Computed values

LDA on r²SCAN+rVV10 geometries predicts that a shorted capacitor of polar (Pca21) Hf0.5Zr0.5O2 (001) between Ti-ended TiN(111) electrodes (8 cation planes thick, ordered alloy, rock-salt TiN strained to fit the film, abrupt single-domain model, polarization counted from cubic fluorite, with Nb in place of the metal of the electrode's first plane at its top interface) (remark: not checked against measurements; such voltages were far off in lab checks, mostly with the wrong sign) has a built-in voltage (top electron barrier minus bottom, at zero displacement field) of 0.60 V.
RPBE on r²SCAN+rVV10 geometries gives (0001)-oriented wurtzite Al0.67Sc0.33N between short-circuited titanium-terminated TiN(111) electrodes (8 cation planes thick, ordered alloy with zigzag chains of the rarer cation, rock-salt TiN strained to fit the film, abrupt single-domain model, with Ta in place of the metal of the electrode's first plane at its top interface) (remark: not checked against measurements; the electrode is strained by up to 5.6%; an electrode reconstructed; such voltages were far off in lab checks, mostly with the wrong sign) a built-in voltage (top electron barrier minus bottom, at zero displacement field) of -0.05 V.
LDA on r²SCAN+rVV10 geometries gives a shorted capacitor of polar (Pca21) Hf0.5Zr0.5O2 (001) between Mo(110) electrodes (8 cation planes thick, ordered alloy, bcc Mo strained to fit the film, abrupt single-domain model, polarization counted from cubic fluorite, with Sc in place of all the outermost cations and 1/2 O removed for each outermost cation at its top interface) (remark: not checked against measurements; such voltages were far off in lab checks, mostly with the wrong sign) a built-in voltage (top electron barrier minus bottom, at zero displacement field) of 0.20 V.
RPBE on r²SCAN+rVV10 geometries gives a shorted capacitor of polar (Pca21) Hf0.5Zr0.5O2 (001) between W(110) electrodes (8 cation planes thick, ordered alloy, bcc W strained to fit the film, abrupt single-domain model, polarization counted from cubic fluorite, with Nb in place of the metal of the electrode's first plane at its top interface) (remark: not checked against measurements; such voltages were far off in lab checks, mostly with the wrong sign) a built-in voltage (top electron barrier minus bottom, at zero displacement field) of -0.48 V.
LDA on r²SCAN+rVV10 geometries gives (001)-oriented polar orthorhombic HfO2 (space group Pca2_1) between short-circuited (110)-oriented molybdenum electrodes (8 cation planes thick, bcc Mo strained to fit the film, abrupt single-domain model, polarization counted from cubic fluorite, with 1/2 O added and 1/2 H added for each outermost cation at its top interface) (remark: not checked against measurements; such voltages were far off in lab checks, mostly with the wrong sign) a built-in voltage (top electron barrier minus bottom, at zero displacement field) of -0.25 V.
PBEsol on r²SCAN+rVV10 geometries gives tetragonal (P4mm) BaTiO3(001) sandwiched between short-circuited Pt(001) electrodes (17-cation-plane film, BaO-ended, fcc Pt epitaxially strained to the film, abrupt interfaces, one polar domain, outermost cation layer at the top interface 100 % Pb) (remark: not checked against measurements; such voltages were far off in lab checks, mostly with the wrong sign) a built-in voltage (top electron barrier minus bottom, at zero displacement field) of -0.17 V.
RPBE on r²SCAN+rVV10 geometries gives a shorted capacitor of polar (Pca21) Hf0.5Zr0.5O2 (111) between Ru(0001) electrodes (6 cation planes thick, ordered alloy, hcp Ru strained to fit the film, abrupt single-domain model, polarization counted from cubic fluorite, with Al in place of the metal of the electrode's first plane at its top interface) (remark: not checked against measurements; such voltages were far off in lab checks, mostly with the wrong sign) a built-in voltage (top electron barrier minus bottom, at zero displacement field) of -0.49 V.
PBEsol on r²SCAN+rVV10 geometries predicts that (001)-oriented polar orthorhombic ZrO2 (space group Pca2_1) between short-circuited (110)-oriented tungsten electrodes (8 cation planes thick, bcc W strained to fit the film, abrupt single-domain model, polarization counted from cubic fluorite, with 1/2 O removed and 1/2 F added for each outermost cation at its top interface) (remark: not checked against measurements; such voltages were far off in lab checks, mostly with the wrong sign) has a built-in voltage (top electron barrier minus bottom, at zero displacement field) of -0.25 V.